Computed values

## Cs2TaCl6 (P-3m1)
LDA results
formation energy: -1.89 eV per atom
experimental value: Cs2TaCl6 (Fm-3m): formation enthalpy = -1711 kJ/mol (single crystal, 298 K)

## (112̄0) KGeVCl₆ surface (#149), slab thickness = 9.8 Å
HSE06 results
mean distance to the nearest neighbour: 2.418 Å
distance between the film's outermost nuclei: 10.27 Å
shortest distance between two atoms: 2.199 Å

## (100) Y₂Pt₂In₃ surface (#12), slab thickness = 9.5 Å
r2SCAN+SOC results
surface energy: 1.19 J/m²

## Fe₃W (#221)
PBEsol results
volume: 11.4 Å³ per atom

## CsRbPtC2 (P3m1), (11-20) surface, 5.5 Å film
HSE06 results
ionization energy: 1.53 eV

## CoAg2Cu3 (P-3m1), (10-10) surface, 9.2 Å film
HSE06 results
work function: 4.15 eV

## BaHfSe₃ (#63), neutral H at an interstitial site, 30-atom supercell, elemental reference states
rMS-RPBEl results
remark: doubtful: it includes the strain energy of another functional's geometry
formation energy: 1.03 eV

## FeCoPt (I4mm), (100) surface, 6.7 Å film
PBEsol+DMFT results
largest lasting moment of a d shell in the paramagnet: 2.711 μB
largest instantaneous moment of a d shell: 2.889 μB

## (010) In₂GaP₂Sb surface (#8), slab thickness = 4.2 Å
r2SCAN+SOC results
ionization energy: 5.38 eV

## TaMoS3Se (P3m1), Bi substituting for Se (next to 3 Ta), 1 in 6
rVV10 results
substitution energy: 1.76 eV

## (112̄0) B₄P₂AsSb surface (#160), slab thickness = 8.4 Å
HISS results
computed smallest direct gap: 1.580 eV

## α-lithium magnesium nitride (#216), Pb at the Li position, site fraction 1/16
r2SCAN results
lattice constant a: 5.057 Å
mean distance from the doped site to its 4 nearest neighbours: 2.469 Å
change in volume per atom: 6.082 %

## tin(II) oxalate (SnC₂O₄) (#15), B at the C position, site fraction 1/12
LDA results
computed widest gap near the Fermi level: 2.073 eV
computed gap between filled and empty levels: 0.000 eV

## (110) ZrW₂MoN₂ surface (#99), slab thickness = 8.5 Å
PBEsol results
density of states within about 0.2 eV of the Fermi level: 0.699 states/eV per atom

## (110) Y₃Au₂Zn₃ surface (#63), slab thickness = 8.1 Å
PBEsol results
computed band gap: 0.00 eV

## Pt₂Al₃ (#164), Fe at the Al position (6-fold site), site fraction 1/18
PBEsol results
substitution energy: 2.11 eV

## AlInGa₂PSb₃ (#6)
PBEsol results
bulk modulus: 54 GPa

## A15 niobium-germanium, Ir at the Ge position, Ir doping level: 25%
PBEsol results
density of states within about 0.4 eV of the Fermi level: 0.922 states/eV per atom

## (112̄0) La₂Au₆Al surface (#164), slab thickness = 12.5 Å
r2SCAN results
work function: 4.24 eV

## GaAl₂P₃ (#156), neutral P vacancy (next to 1 Al and 3 Ga), 24-atom supercell, elemental reference states
PBEsol results
remark: doubtful
formation energy: 3.29 eV

## BSeS (#2)
HSE12s results
computed widest gap near the Fermi level: 2.691 eV
computed gap between filled and empty levels: 2.691 eV

## MgBeZn₂O₄ (#121)
SevenNet-l3i5 (machine-learned potential) results
elastic constant C44: 86.21 GPa
Poisson's ratio (Hill average): 0.327
longitudinal speed of sound in a polycrystal: 6.997 km/s
transverse speed of sound in a polycrystal: 3.545 km/s
elastic Debye temperature: 536.0 K

## 1T-palladium ditelluride
TM results
density of states within about 0.4 eV of the Fermi level: 0.462 states/eV per atom

## Pd8SbTe2 (C2/m), (100) surface, 14.2 Å film
r2SCAN results
density of states within about 0.2 eV of the Fermi level: 0.410 states/eV per atom

## Bi₂STeCl₂ (#156)
GAM results
remark: doubtful: it includes the strain energy of another functional's geometry
formation energy: -0.60 eV per atom

## (101̄0) ZrPdSi surface (#189), slab thickness = 22.8 Å
PBEsol results
work function: 3.35 eV

## V₄Pd (#69)
r2SCAN results
volume: 13.6 Å³ per atom

## (100) Nb₄Pt surface (#69), slab thickness = 3.4 Å
HSE06 results
remark: doubtful
density of states within about 0.2 eV of the Fermi level: 0.822 states/eV per atom

## Cs₂CoS₂F (#164), neutral Co antisite on the S site, simulation box of 24 atoms
evGW0@r2SCAN results
remark: doubtful
computed widest gap near the Fermi level: 0.359 eV
computed gap between filled and empty levels: 0.359 eV

## (100) Zr₂PtSi₂ surface (#71), slab thickness = 5.7 Å
PBEsol results
work function: 4.19 eV

## W₄S₇Te (#6), Se at the S position (site 7 of 7), site fraction 1/28
M06-2X results
computed widest gap near the Fermi level: 3.200 eV
computed gap between filled and empty levels: 3.200 eV

## (101̄0) Ba₂MgSn₆ surface (#164), slab thickness = 12.0 Å
MVS results
remark: doubtful
density of states within about 0.2 eV of the Fermi level: 0.293 states/eV per atom